Simulation summary

formula, symmetry, system, functional, result, expt.
Na2PtS2, Immm, -1.6% uniaxial strain along [010], PET-OMAD-S+D3(BJ) (machine-learned potential), average volume per atom 18.3 Å³ per atom, -
Ti5Ru3, P4/mmm, -, LDA, DOS within ~0.2 eV of E_F 0.727 states/eV per atom, -
sodium zinc antimonide, P4/nmm, "+3% biaxial strain in the (001) plane, other dimensions held", rSCAN, calculated energy band gap 0.00 eV, -
chromium diarsenide, C2/m, -, PBEsol, calculated energy band gap 0.00 eV, -
CsCrP2S7, C2, -, HSE06, maximum local spin moment 2.943 μB, -
BeHg3S4, P-43m, -, GLLB-SC, calculated energy band gap 1.25 eV, -
Ti5NbC3, P31m, -, PBEsol, DOS within ~0.2 eV of E_F 0.867 states/eV per atom; elastic stiffness coefficient c11 355.5 GPa; elastic stiffness coefficient c12 61.88 GPa; elastic stiffness coefficient c13 63.38 GPa; elastic stiffness coefficient c33 288.7 GPa; elastic stiffness coefficient c44 9.39 GPa, -
ordered Ga0.8Al0.2As0.6Sb0.4, Imm2, -, vdW-DF-cx, calculated lowest direct band-gap energy E_dir 0.247 eV, -
LaInSe2, Pm, -, PET-OMat-S (machine-learned potential), G_VRH 29.53 GPa; aggregate Young's modulus Y (VRH) 74.96 GPa; maximum zone-centre phonon frequency ω_max of the modelled cell 183.6 cm⁻¹; ν_H 0.269; polycrystalline P-wave velocity 3.832 km s⁻¹; transverse wave speed c_T in a polycrystalline solid 2.154 km s⁻¹, -
C4H12Br4FeP, F-43m, -1% biaxial strain in the (001) plane, TASK, net magnetization 0.23 μB/atom, -
In2B3N5, I-4m2, -, MACE-MPA-0 (machine-learned potential), average volume per atom 9.1 Å³ per atom, -
hafnium silicate, F-43m, +1.2% uniaxial strain along [110], DD-RSH-CAM, calculated energy band gap 9.49 eV, unstrained HfSiO4 (amorphous): band gap = 6.0 eV
Cd3Sn2Se2Te3, C2/m, -, LDA, DOS within ~0.2 eV of E_F 0.162 states/eV per atom, -
FeCoNi2, Pmm2, -, MACE-MPA-0 (machine-learned potential), frequency of the lowest Γ-point optical mode (negative values denote imaginary frequencies) 140.5 cm⁻¹, -
Sn2TiSe5S, Cm, -, HSE06+D3(BJ), calculated lowest direct band-gap energy E_dir 1.169 eV, -
ordered Al2Te0.5Se2.5, C2, -, LDA, CBM effective mass 0.08 m_e, -